According to r²SCAN with spin–orbit coupling, n-type carriers in P2 Pd3 S8 [P-3m1, trigonal] has a Seebeck coefficient S at T = 600 K and doping concentration 1e+18 cm⁻³ of -695 μV K⁻¹, a Seebeck coefficient S at T = 600 K and doping concentration 1e+19 cm⁻³ of -497 μV K⁻¹, a Seebeck coefficient S at T = 600 K and doping concentration 1e+20 cm⁻³ of -301 μV K⁻¹ and a Seebeck coefficient S at T = 600 K and doping concentration 1e+21 cm⁻³ of -126 μV K⁻¹.
At the r²SCAN with spin–orbit coupling level, n-type carriers in palladium silicide Pd2Si [P-62m, hexagonal] (remark: The undoped crystal's own electrons and holes change the coefficient by 10 μV/K or more up to 10²¹ per cm³ at 300 K, up to 10²¹ at 600 K and up to 10²¹ at 900 K, and the second set's often at heavier doping and lower temperature too. Those values, of which some even have their sign reversed, hang on the overlap, and on giving electrons and holes the same relaxation time. HSE06 gives these bands no gap) shows a Seebeck coefficient S at T = 600 K and doping concentration 1e+18 cm⁻³ of 11 μV K⁻¹, a Seebeck coefficient S at T = 600 K and doping concentration 1e+19 cm⁻³ of 11 μV K⁻¹, a Seebeck coefficient S at T = 600 K and doping concentration 1e+20 cm⁻³ of 11 μV K⁻¹ and a Seebeck coefficient S at T = 600 K and doping concentration 1e+21 cm⁻³ of 11 μV K⁻¹.
At the HSE06 with spin–orbit coupling level, n-type carriers in cubic perovskite BaZrO3 shows a Seebeck coefficient S at T = 600 K and doping concentration 1e+18 cm⁻³ of -627 μV K⁻¹, a Seebeck coefficient S at T = 600 K and doping concentration 1e+19 cm⁻³ of -429 μV K⁻¹, a Seebeck coefficient S at T = 600 K and doping concentration 1e+20 cm⁻³ of -240 μV K⁻¹ and a Seebeck coefficient S at T = 600 K and doping concentration 1e+21 cm⁻³ of -90 μV K⁻¹.
According to HSE06 with spin–orbit coupling, valence-band holes in barium bismuth oxide Ba4Bi2O [I4mm, tetragonal] has a Seebeck coefficient S at T = 600 K and doping concentration 1e+18 cm⁻³ of 414 μV K⁻¹, a Seebeck coefficient S at T = 600 K and doping concentration 1e+19 cm⁻³ of 234 μV K⁻¹ and a Seebeck coefficient S at T = 600 K and doping concentration 1e+20 cm⁻³ of 78 μV K⁻¹.
According to r²SCAN with spin–orbit coupling, n-type carriers in beta1-K2ThF6 (remark: The electrons are so heavy that they may hop rather than move in bands, which the calculation assumes) has a Seebeck coefficient S at T = 600 K and doping concentration 1e+18 cm⁻³ of -816 μV K⁻¹, a Seebeck coefficient S at T = 600 K and doping concentration 1e+19 cm⁻³ of -618 μV K⁻¹, a Seebeck coefficient S at T = 600 K and doping concentration 1e+20 cm⁻³ of -420 μV K⁻¹ and a Seebeck coefficient S at T = 600 K and doping concentration 1e+21 cm⁻³ of -221 μV K⁻¹.
According to HSE06 hybrid DFT, n-type carriers in rubidium sodium holmium fluoride Rb2NaHoF6 [I4/m, tetragonal] has a Seebeck coefficient S at T = 600 K and doping concentration 1e+18 cm⁻³ of -494 μV K⁻¹, a Seebeck coefficient S at T = 600 K and doping concentration 1e+19 cm⁻³ of -299 μV K⁻¹ and a Seebeck coefficient S at T = 600 K and doping concentration 1e+20 cm⁻³ of -124 μV K⁻¹.
At the r²SCAN with spin–orbit coupling level, valence-band holes in ordered Hf0.5Ti0.5Se2 [P2/m, monoclinic] (remark: The undoped crystal's own electrons and holes change the coefficient by 10 μV/K or more up to 10¹⁹ per cm³ at 300 K, up to 10²⁰ at 600 K and up to 10²⁰ at 900 K, and the second set's often at heavier doping and lower temperature too. Those values hang on the overlap, and on giving electrons and holes the same relaxation time. r2SCAN can close a real gap. HSE06 gives these bands a gap of 0.27 eV) shows a Seebeck coefficient S at T = 600 K and doping concentration 1e+18 cm⁻³ of 14 μV K⁻¹, a Seebeck coefficient S at T = 600 K and doping concentration 1e+19 cm⁻³ of 21 μV K⁻¹, a Seebeck coefficient S at T = 600 K and doping concentration 1e+20 cm⁻³ of 72 μV K⁻¹ and a Seebeck coefficient S at T = 600 K and doping concentration 1e+21 cm⁻³ of 55 μV K⁻¹.
According to HSE06 with spin–orbit coupling, n-type carriers in F1 Sb1 Sr1 Zn1 [P4/nmm, tetragonal] has a Seebeck coefficient S at T = 600 K and doping concentration 1e+18 cm⁻³ of -253 μV K⁻¹, a Seebeck coefficient S at T = 600 K and doping concentration 1e+19 cm⁻³ of -252 μV K⁻¹ and a Seebeck coefficient S at T = 600 K and doping concentration 1e+20 cm⁻³ of -78 μV K⁻¹.